{"formula": "bare rutile TiO2(110)", "case": "ordered monolayer of the thiol C12H26S (R-SH → RS* + H*, R = dodecyl, H* on a surface anion)", "xc": "r2SCAN+rVV10 on rev-vdW-DF2 geometries", "remark": "not checked against measurements; sensitive to the slab's thickness; a small difference, which magnifies errors; at one density or more, protons moved, so the layer isn't quite the equation's product", "grafting energy per additional molecule between grafting densities of 2.61 and 3.49 nm⁻² (negative = favourable) [eV]": -2.0}